DFT results

Q: What does r²SCAN give for monoclinic Mo2NbTa6 (space group C2/m, monoclinic)?
A: The Ta 5d PDOS per atom integrated over occupied states is 4.0, the Ta 5d-band center vs. EF (occupied states) is -1.92 eV, the Nb 4d PDOS per atom integrated over occupied states is 4.2, the Nb 4d-band center vs. EF (occupied states) is -1.92 eV, the Mo 4d PDOS per atom integrated over occupied states is 5.4 and the Mo 4d-band center vs. EF (occupied states) is -2.00 eV.

Task: estimate the r²SCAN result for monoclinic Mo2BiS2 (space group P21/m, monoclinic).
Answer: Bi 6s PDOS per atom integrated over occupied states 1.7, Bi 6s-band center vs. EF (occupied states) -11.27 eV, Bi 6p PDOS per atom integrated over occupied states 3.3, Bi 6p-band center vs. EF (occupied states) -2.98 eV, Mo 4d PDOS per atom integrated over occupied states 5.3 and Mo 4d-band center vs. EF (occupied states) -3.19 eV

Task: estimate the r²SCAN result for Ir2PdZn4 (space group I4/mmm).
Answer: Ir 5d PDOS per atom integrated over occupied states 8.6, Ir 5d-band center vs. EF (occupied states) -2.48 eV, Pd 4d PDOS per atom integrated over occupied states 9.6, Pd 4d-band center vs. EF (occupied states) -3.39 eV, Zn 3d PDOS per atom integrated over occupied states 10 and Zn 3d-band center vs. EF (occupied states) -7.16 eV

Q: What does r2SCAN+rVV10 give for orthorhombic USr2RbS5 (space group Immm, orthorhombic)?
A: The Rb 4p PDOS per atom integrated over occupied states is 6.0, the occupied Rb 4p band center relative to the valence band maximum is -10.56 eV, the U 6d PDOS per atom integrated over occupied states is 2.8, the U 5f PDOS per atom integrated over occupied states is 2.9, the occupied U 5f band center relative to the valence band maximum is -0.99 eV and the S 3p PDOS per atom integrated over occupied states is 4.9.

Task: estimate the r²SCAN result for TaCuSi (space group Imma).
Answer: Ta 5d PDOS per atom integrated over occupied states 4.3, Ta 5d-band center vs. EF (occupied states) -2.63 eV, Cu 3d PDOS per atom integrated over occupied states 9.6, Cu 3d-band center vs. EF (occupied states) -4.24 eV, Si 3p PDOS per atom integrated over occupied states 3.0 and Si 3p-band center vs. EF (occupied states) -5.15 eV

Q: What does r²SCAN give for tetragonal NiCo2ScB (space group P4/mmm, tetragonal)?
A: The Sc 3d PDOS per atom integrated over occupied states is 1.9, the Sc 3d-band center vs. EF (occupied states) is -2.41 eV, the Co 3d PDOS per atom integrated over occupied states is 7.8, the Co 3d-band center vs. EF (occupied states) is -2.29 eV, the Ni 3d PDOS per atom integrated over occupied states is 8.8 and the Ni 3d-band center vs. EF (occupied states) is -2.28 eV.

Task: estimate the r2SCAN+U result for tetragonal VGaMgO4 (space group P41, tetragonal).
Answer: O 2p PDOS per atom integrated over occupied states 5.1 and occupied O 2p band center relative to the valence band maximum -3.99 eV

Q: What does r²SCAN give for orthorhombic ZrNi2Si (space group Cmcm, orthorhombic)?
A: The Ni 3d PDOS per atom integrated over occupied states is 8.8, the Ni 3d-band center vs. EF (occupied states) is -2.36 eV, the Zr 4d PDOS per atom integrated over occupied states is 3.2, the Zr 4d-band center vs. EF (occupied states) is -2.66 eV, the Si 3p PDOS per atom integrated over occupied states is 3.2 and the Si 3p-band center vs. EF (occupied states) is -4.04 eV.